Calculated properties

B2 MnPd (space group Pm-3m) by PBEsol+DMFT (remark: not the ground state) -> maximum PM-phase persistent d-shell moment 3.932 μB, maximum instantaneous local moment of a d shell 4.014 μB